Calculated properties

1. Na3Pa2ZrSe6 (C2/m): HSE06 calculated electronic band gap 0.0 eV
2. CsRbMnCl4 (P2_1/m): r²SCAN+U+rVV10 b-axis hole effective mass 0.68 m_e, a-axis hole effective mass 22 m_e
3. ordered Zr0.75Ti0.25Fe2 (R3m): r²SCAN number of 4d electrons per zirconium atom in filled states 3.2, normalized first moment of the occupied Zr 4d projected density of states about E_F -2.40 eV, number of 3d electrons per titanium atom in filled states 2.8, normalized first moment of the occupied Ti 3d projected density of states about E_F -1.92 eV, number of 3d electrons per iron atom in filled states 6.7, normalized first moment of the occupied Fe 3d projected density of states about E_F -2.60 eV
4. La9Bi5O5 (P4/n): r²SCAN+rVV10 5d-projected local density of states at the Fermi level per eV per lanthanum atom 0.57, 4f-projected local density of states at the Fermi level per eV per lanthanum atom 0.074, 6s-projected local density of states at the Fermi level per eV per bismuth atom 0.003, 6p-projected local density of states at the Fermi level per eV per bismuth atom 0.065, 2p-projected local density of states at the Fermi level per eV per oxygen atom 0.026
5. TlCuPaSe3 (Cmcm): r²SCAN+rVV10 average Bader charge of Tl 0.62 e, average Bader charge of Cu 0.31 e, average Bader charge of Pa 2.05 e, average Bader charge of Se -0.99 e
6. YZnAsO (P4/nmm): r²SCAN E_f -2.0 eV/atom
7. Y2Ni3AuGe4 (P-4m2): r²SCAN imaginary part of the dielectric constant due to interband transitions at 0.5 eV 32, imaginary part of the dielectric constant due to interband transitions at 0.75 eV 29, imaginary part of the dielectric constant due to interband transitions at 1 eV 27, imaginary part of the dielectric constant due to interband transitions at 1.25 eV 24, imaginary part of the dielectric constant due to interband transitions at 1.5 eV 19, imaginary part of the dielectric constant due to interband transitions at 2 eV 13
8. La5Pd2O12 (C2/m): HSE06 calculated electronic band gap 0.2 eV